Computed values

trigonal Tm₂O₂S(0001)/α-SrTa₂O₆(101) / r2SCAN+rVV10 / work of separation 0.886 J/m² / shortest distance across 2.19 Å / interface dipole 1.01 eV
hexagonal NbAu₂(101̄0)/high-temperature BaSiO₃(001) / r2SCAN+rVV10 (remark: this method failed a lab check: work of separation) / work of separation 1.99 J/m²
tetragonal SnO(001)/monoclinic In₆S₇(001) / r2SCAN+rVV10 / work of separation 0.324 J/m² / shortest distance across 3.03 Å / interface dipole -0.689 eV
cubic Sc₂O₃(100)/K2NiF4-type Ba₂ZrS₄(001) / r2SCAN+rVV10 / work of separation 1.11 J/m² / shortest distance across 2.56 Å / interface dipole -0.497 eV
I4/mmm Ba4As2O(001) on P2/c ScNbO4(110) / r2SCAN+rVV10 / work of separation 1.06 J/m² / shortest distance across 2.59 Å / interface dipole -0.340 eV
D03-ordered Fe₃Al(100)/cubic La(110), lattice match 2 / r2SCAN+rVV10 / work of separation 2.75 J/m² / shortest distance across 2.62 Å / contact potential 1.13 eV
In(101) on YVO₄(100) (zircon structure) / r2SCAN+rVV10 (remark: this method failed a lab check: a work of adhesion's change between two substrates) / work of separation 0.480 J/m² / work of adhesion (at most twice the metal's surface energy) 0.481 J/m² / contact angle 94.0 degrees
LiReO₂F₄ (2L) / r2SCAN+rVV10 / work of separation 0.297 J/m² / shear stiffness 38.2 GPa/nm / gap between the layers' outermost nuclei 1.80 Å
bct In(110)/tetragonal Nb₃Si₂(110) / r2SCAN+rVV10 / work of separation 2.75 J/m² / shortest distance across 2.85 Å / contact potential -0.480 eV
monoclinic As₂Te₃(001)/tetragonal GeO₂(100) / r2SCAN+rVV10 / work of separation 0.231 J/m² / shortest distance across 2.96 Å / interface dipole -0.701 eV
Fm-3m Al(100) on P63/mmc NiSb(10-11) / r2SCAN+rVV10 / work of separation 2.93 J/m² / shortest distance across 2.41 Å / contact potential -0.117 eV
Im-3m Ta(110) on Cmcm BaPdS2(110) / r2SCAN+rVV10 (remark: this method failed a lab check: work of separation) / work of separation 2.84 J/m²
Sn(100) on Al₂O₃(0001) (corundum structure) / r2SCAN+rVV10 (remark: this method failed a lab check: a work of adhesion's change between two substrates) / work of separation 0.670 J/m² / work of adhesion (at most twice the metal's surface energy) 0.665 J/m² / contact angle 83.1 degrees; vs lab value: Sn on Al2O3: work of adhesion = 0.204 J/m² (liquid metal, at metal's melting point)
P21/m V2O5(001) on Cmcm Al2TiO5(010) / r2SCAN+rVV10 / work of separation 0.247 J/m² / shortest distance across 2.05 Å / interface dipole -0.681 eV
I4/mmm BaO2(110) on R-3m Bi2Se3(0001) / r2SCAN+rVV10 / work of separation 0.361 J/m² / shortest distance across 3.31 Å / interface dipole -1.33 eV
body-centered cubic Ta(110)/tetragonal Tb₂O₂Te(102), lattice match 2 / r2SCAN+rVV10 (remark: this method failed a lab check: work of separation) / work of separation 1.45 J/m²
orthorhombic NbB(111)/wurtzite-derived Zn₂PN₃(100) / r2SCAN+rVV10 (remark: this method failed a lab check: work of separation) / work of separation 1.88 J/m²
cubic LaMg(110)/cubic GaP(110) / r2SCAN+rVV10 (remark: this method failed a lab check: work of separation) / work of separation 2.30 J/m²
P63/mmc Cd(0001) on Fm-3m Cu(111) / r2SCAN+rVV10 / work of separation 1.95 J/m² / shortest distance across 2.67 Å / contact potential -1.03 eV
tetragonal Ta₂Ni(211)/cubic ScPt(110) / r2SCAN+rVV10 / work of separation 3.68 J/m² / shortest distance across 2.47 Å / contact potential 0.841 eV
Fm-3m CoSi2(111) on Pm-3m ScPt(110) / r2SCAN+rVV10 / work of separation 3.19 J/m² / shortest distance across 2.37 Å / contact potential 1.54 eV
monoclinic Ni₃Sn₄(100)/monoclinic Nb₆C₅(110) / r2SCAN+rVV10 / work of separation 3.05 J/m² / shortest distance across 1.91 Å / contact potential 1.10 eV
monoclinic Ni₃Sn₄(001)/hexagonal Pt₂Si₃(101̄0) / r2SCAN+rVV10 / work of separation 1.97 J/m² / shortest distance across 2.26 Å / contact potential -0.511 eV
cubic SiC₂N₄(100)/tetragonal InGaP₂(100) [zincblende (110)], lattice match 2 / r2SCAN+rVV10 / work of separation 0.791 J/m² / shortest distance across 1.74 Å / interface dipole 1.36 eV
cubic LaMg(100)/orthorhombic NiSi(011) / r2SCAN+rVV10 / work of separation 2.92 J/m² / shortest distance across 2.78 Å / contact potential -2.23 eV
Imm2 Cu2SnTe3(010) on I4/mmm BaO2(110), fit 3 / r2SCAN+rVV10 (remark: this method failed a lab check: work of separation) / work of separation 0.369 J/m²
cubic Sr₃SnO(100)/face-centered cubic Au(111), lattice match 3 / r2SCAN+rVV10 / work of separation 2.13 J/m² / shortest distance across 3.10 Å / contact potential -2.27 eV
tetragonal BAsO₄(100)/tetragonal InGaP₂(112) [zincblende (110)] / r2SCAN+rVV10 / work of separation 0.559 J/m² / shortest distance across 1.57 Å / interface dipole 0.626 eV
orthorhombic Pd₃Te₂(110)/hexagonal MoS₂(0001) / r2SCAN+rVV10 (remark: this method failed a lab check: work of separation) / work of separation 0.427 J/m²
hexagonal BeO(101̄0)/tetragonal BaTiO₃(210) / r2SCAN+rVV10 / work of separation 1.64 J/m² / shortest distance across 1.60 Å / interface dipole 0.665 eV
C2/m NbSb2(10-1) on P6/mmm TaB2(0001), fit 3 / r2SCAN+rVV10 / work of separation 2.54 J/m² / shortest distance across 2.63 Å / contact potential -0.0644 eV
Fm-3m ScAs(100) on Fdd2 TiP2S6(100) / r2SCAN+rVV10 (remark: this method failed a lab check: work of separation) / work of separation 0.271 J/m²